The F-Mn pair (Fᵢ–Mn_{Ga}) in hexagonal gallium mononitride (charge 0, spin 3/2, about Cs symmetry, nucleus: Ga with 4 N at 1.95 to 2.05 Å and 1 F at 2.04 Å, 3.15 Å from the atom with the most spin, mean of 2 alike) was studied in PBEsol on HSE06 geometries, where its quadrupole coupling eQVzz/h of ⁶⁹Ga equals 12.6 MHz and its net spin on the atom (in its Voronoi cell) equals 0.009 electrons. the aqueous oxidation of the Si-Si bond of Si(OSiH3)(SiH3)(OH)-SiH3 (a cluster model of silicon with oxygen) by peracetic acid (3 further explicit waters, etchant at 1 mol/L, a second alternative to the lowest path found, one-step oxidation) was studied in ωB97M-V/C-PCM//B3LYP-D4 (remark: this method missed its lab check), where its Gibbs energy barrier at 25 °C (largest rise from the reactants or any minimum reached first) equals 99.8 kJ/mol. A Ti atom (in C6H18N3Ti; bonded to 3 N, and to Si of the surface) of the adsorbed product of the step Si-H* + Ti(NMe2)4 → Si-Ti(NMe2)3* + HNMe2 on Si₀.₅Ge₀.₅(100)-(2×1) slab whose dimer atoms each carry one H (θ = 0.82 nm⁻²) was studied in HSE06 ΔSCF on r2SCAN+rVV10 geometries (remark: its lab check passed, but had no case like this; one random arrangement of the alloy; its calibration, in a metal, may not carry over; the product may have lower forms; less sure for a transition metal in a compound), where its core-level Ti 2p3/2 binding energy (from the vacuum level of the adsorbate-free surface, calibrated to one measured line) equals 460.07 eV. A Fe-on-Pb substitution (Fe_{Pb}) in orthorhombic lead(II) zirconate (No. 55) (site 4g (4 × O at mean 2.50 Å), optimal growth conditions for the defect, Δμ(Fe) = -0.53 eV and Δμ(Pb) = 0 eV referenced to the elements) was studied in r2SCAN with HSE06 band edges (remark: not checked against measurements), where its formation energy with Fermi level at valence band top (charge -3) equals 11.82 eV, its formation energy with Fermi level at valence band top (charge -4) equals 15.64 eV and its formation energy with Fermi level in mid gap equals 1.52 eV. a Ga DB (N_3 back-bonds) with added Cl, SiO₂ on polar GaN, near-interface (SiO₂/GaN interface 1, gallium-polar (0001) orientation of the GaN, 0.6 Å into the GaN) was studied in HSE06 (remark: one site in one model; shallow levels aren't counted; a lower structure may be missing; the passivant doesn't stay bonded at the defect; the defect moves or rebonds away from this site), where its stable charge across the gap of GaN equals 0.00 e. Within rev-vdW-DF2, atomic Rh adsorbed on Al/Rh-terminated RhAl(110) precovered with 4.0 Al(CH3) per nm² (lateral cell area: 1.01 nm²) (remark: this method missed its lab check on clean surfaces) is found to have a formation energy (against Rh(s)) of -0.52 eV and a change in adsorption energy from the clean surface (positive if weaker) of -1.55 eV. The H-Te pair (Hᵢ–Te_{As}) in zinc-blende aluminium arsenide (No. 216) (in the q = 0 charge state) was studied in r2SCAN, where its Bader charge of Al (one atom 0.7 Å from the defect's centre) equals 2.04 e, its Bader charge of As (mean over 3 atoms 2.5 Å from the defect's centre) equals -2.00 e, its Bader charge of Al (mean over 3 atoms 3.9 Å from the defect's centre) equals 2.01 e, its Bader charge of Al (mean over 3 atoms 4.2 Å from the defect's centre) equals 1.98 e, its Bader charge of As (mean over 3 atoms 4.7 Å from the defect's centre) equals -1.98 e and its Bader charge of As (one atom 4.8 Å from the defect's centre) equals -1.99 e. A Zn atom (bonded to 4 O; 2.41 Å from the defect) at interstitial H (charge -1; as H on metal; nearest metals Zn at 1.7 Å, Ga at 1.9 Å, Zn at 2.4 Å, Ga at 2.5 Å and In at 3.4 Å) in a-InGaZnO (In:Ga:Zn = 1:2:1) was studied in LAK on r2SCAN geometries (remark: such values missed their lab check; a learned potential made the glass; usually not the lowest form at this charge), where its quadrupole coupling C_Q of ⁶⁷Zn equals -16.8 MHz. Within r2SCAN-D4/SMD//B3LYP-D4, the Al(OH)₂(H₂O)-PH₂ + Br₂ reaction in water (Al–P bond oxidation, cluster model of AlP) (microsolvated by 3 additional H2O, c(etchant) = 1 mol/L, oxidation in multiple steps) (remark: this method missed its lab check; the change with temperature is unreliable; rough, as its top isn't a saddle; the metal has fewer neighbors than in many solids, so may react far more easily than its film; the metal may hold too few waters; ωB97M-V's barriers on metals are below measured ones) is found to have a log10 of the Eyring rate per bond in s⁻¹ (80 °C, 1 mol/L of etchant) of 11.7. the reaction Cu(P(CH3)3)(Cp)* → Cu(P(CH3)3)* + (Cp)* on Al/Cu-terminated θ-CuAl2(101) was studied in RPBE//rev-vdW-DF2 (remark: the saddle has no imaginary mode on a rigid slab), where its energy of the transition state relative to the gas-phase reactant equals -0.22 eV. Within HSE06 ΔSCF on r2SCAN+rVV10 geometries, an F atom (in C2F3O2; bonded to C; one of 3 alike) of reacted CF3COOH (split into C2F3O2 (on Hf) and H (on O)) on bare monoclinic HfO2(-111) (coverage 0.76 per nm²) (remark: its lab check passed, but had no case like this; other products may be lower) is found to have a core-level F 1s binding energy (from the vacuum level of the adsorbate-free surface, calibrated to one measured line) of 693.27 eV. Within HSE06, N substituting for C close to the interface of SiO₂ with the polar 4H-SiC surfaces (1.5 Å from the SiO₂/4H-SiC(0001) interface (Si face, interface 1), on the SiC side, site bonded to 4 Si) (remark: one site in one model; one charge is only metastable; this method missed its lab check) is found to have a transition level above valence band of 4H-SiC (0/-1) of 3.43 eV, a transition level below conduction band of 4H-SiC (0/-1) of -0.29 eV, a transition level above valence band of amorphous SiO2 (0/-1) of 5.59 eV and a transition level below conduction band of amorphous SiO2 (0/-1) of 1.88 eV.